With r2SCAN, we obtain for Re2Ta (P-3m1) a formation energy per atom of -0.1 eV per atom.
Calculations on InZrPd2 (Fm-3m) with r2SCAN yield a formation energy per atom of -0.8 eV per atom.
Calculations on Cu3CsO2 (P-3m1) with r2SCAN+rVV10 yield a formation energy per atom of -0.8 eV per atom.
With r2SCAN+rVV10, we obtain for Th2GaN2 (P4/nmm) a formation energy per atom of -1.4 eV per atom.
With rev-vdW-DF2, we obtain for ZnNaN (P6_3/mmc) a formation energy per atom of -0.1 eV per atom.
With r2SCAN, we obtain for GaInS2 (C2/m) a formation energy per atom of -0.6 eV per atom.
Calculations on SnPbI4 (P2/m) with rev-vdW-DF2 yield a formation energy per atom of -0.6 eV per atom.
Calculations on NbP (I4_1md) with r2SCAN yield a formation energy per atom of -1.1 eV per atom.
Calculations on SrBa (P-6m2) with PBEsol yield a formation energy per atom of 0.0 eV per atom.
Calculations on Rb2SiAs2 (Ibam) with r2SCAN+rVV10 yield a formation energy per atom of -0.6 eV per atom.
With r2SCAN, we obtain for Tc3As7 (Im-3m) a formation energy per atom of -0.2 eV per atom.
Calculations on CsLaNb2O7 (P4/mmm) with HSE06 yield a formation energy per atom of -2.9 eV per atom.